## hydroxylated α-Al2O3(0001), with 15.3 bridging OH per nm², Ru atom (in a molecule with no bond to the surface; bonded to 10 C) of intact adsorbed Ru(EtCp)2, coverage 0.73 per nm²
PBEsol ΔSCF on r²SCAN+rVV10 geometries results
remark: not checked against measurements; less sure for a transition metal in a compound
core-level Ru 3d5/2 binding-energy shift (relative to Ru bonded to 10 C in gaseous Ru(EtCp)2): -0.80 eV

## α-In₂Se₃-prototype monolayer AlGaSSe₂ (top to bottom Se-Ga-S-Al-Se), the polar form is the one with its fourfold metal below, in the reversed form with its fourfold metal above, on the polar form's lattice
r²SCAN+rVV10 results
remark: not checked against measurements; the polar form has no barrier to reversal
energy relative to the polar phase: -304.30 meV per 5-atom cell
electrostatic potential difference (top vacuum minus bottom vacuum): 1.962 V

## zinc-blende GaAs in F-43m, No. 216, Hᵢ–Ga_As center, charge 0, spin 1/2, about Cs symmetry, nucleus: H with 2 Ga at 1.66 to 1.69 Å, part of the defect, 1.69 Å from the atom with the most spin
PBEsol on HSE06 geometries results
¹H isotropic hyperfine coupling constant: -3.82 MHz
electron–nuclear dipolar coupling A_dip of ¹H (A∥ = A_iso + 2A_dip): 2.78 MHz
site spin magnetisation (Voronoi-cell integration): 0.037 electrons

## free-standing rock-salt (Fm-3m) AlN(100) slab with 8 cation layers, 2×2 cell, with 2 H2O taken up on each face per 32 Å² cell
r²SCAN+rVV10 results
remark: the same calculation in HSE06 missed its lab check; it may have no barrier to the lower form; sensitive to the arrangement of H; only metastable; the k-mesh can miss a band edge
ionisation potential from the bulk valence band maximum averaged over the two faces: 1.31 eV

## H interstitial near the amorphous ZrO₂/amorphous Al₂O₃ interface, 5.8 Å into the amorphous ZrO2 from interface 2, bonded to 1 O at charge +1, bonded to 2 Zr at charge -1
TASK results
remark: one site in one model; the H stays a proton, with its electrons on the stack's own atoms; its depth differs with its charge; the same calculation in HSE06 missed its lab check
effective correlation energy U_eff at charge state 0: -2.36 eV

## amorphous indium gallium zinc oxide with an atomic ratio of In:Ga:Zn = 4:1:1, O atom (bonded to 4 In; 3.31 Å from the defect) at an O vacancy (charge +2; the missing O was bonded to 2 In and 1 Ga; nearest metals Ga at 2.2 Å, In at 2.3 Å, In at 2.4 Å, Zn at 3.0 Å and In at 3.0 Å)
HSE06 on r²SCAN geometries results
remark: such values missed their lab check; a learned potential made the glass; includes a lasting rearrangement of the glass
nuclear quadrupole coupling constant C_Q of ¹⁷O: -2.32 MHz

## pre-reactive complex for gas-phase ligand exchange between RhH₂Cl and AlH₃ to form RhH₃ and AlH₂Cl, singlet
r²SCAN-D4//ωB97X-D3(BJ) results
remark: not checked against measurements
enthalpy relative to the separated reactants at 298 K: -234.0 kJ/mol

## a-SiO₂ with F at an areal density of 4.1 × 10¹⁴ cm⁻², etch step (*O)2SiF2 + CF4(g) → (*O)SiF3 + *OCF3 (CF4 breaking the Si-O back bond; once the site has reacted with 1 HF), at the Si that starts bonded to F at 1.56, F at 1.57, O at 1.60 and O at 1.60 Å, whose 1.60 Å bond breaks, 1.45 nm² cell
r²SCAN+rVV10 results
remark: one patch of a glass that a learned potential made; one site of one small amorphous model; the surface is metastable, as it has a lower form; so low a frequency is only rough
TS imaginary frequency (lower bound): 191 cm⁻¹